First-principles data

1. WC-type NbN, (11-20) surface plane, 5.9 Å thin film: optB88-vdW density of states within about 0.2 eV of the Fermi energy 0.647 states/eV per atom
2. MgAg2 in Cmcm, (001) surface plane, 7.1 Å thin film: DFT (PBEsol) density of states within about 0.2 eV of the Fermi energy 0.365 states/eV per atom
3. HfZr2Se5Te in Cm: DFT (PBE) (remark: doubtful: the average over energy may be far from the value at the Fermi level itself, and can even change the other way) density of states within about 0.2 eV of the Fermi energy 0.133 states/eV per atom
4. Si2CGe in R3m, (11-20) surface plane, 6.9 Å thin film: DFT (PBEsol) density of states within about 0.2 eV of the Fermi energy 0.287 states/eV per atom
5. CoNiCu in Imm2, (010) surface, 3.6 Å film: DFT (PBE) (remark: doubtful) density of states within about 0.2 eV of the Fermi energy 1.292 states/eV per atom
6. MnP in Pnma, (001) surface plane, 8.7 Å thin film: DFT (PBE) (remark: doubtful) density of states within about 0.2 eV of the Fermi energy 1.253 states/eV per atom
7. In in R-3m, (10-11) surface plane, 8.6 Å thin film: r2SCAN+D3(BJ) (remark: doubtful) density of states within about 0.2 eV of the Fermi energy 0.476 states/eV per atom
8. TaIrSi2 in Pmn21, (100) surface plane, 10.3 Å thin film: DFT (PBEsol) density of states within about 0.2 eV of the Fermi energy 0.451 states/eV per atom